Simulation summary

crystal, symmetry, case, functional, Li intercalation capacity [mAh/g]
K4MgCrMo2O12, "P-3, No. 147", element: Li, r2SCAN meta-GGA, 43
FeAsO4, P3121, element: Li, r2SCAN+U, 133
ZnFe2(AsO4)2(OH)2, "P21/c, No. 14", -, r2SCAN+U, 107